Calculated properties

- Cu2 O12 S3 in R-3, rhombohedral: DFT-r2SCAN formation energy from the elements -1.11 eV atom⁻¹
- K4 O20 Sb1 V7 in Pm, monoclinic: r²SCAN+U formation energy from the elements -2.33 eV atom⁻¹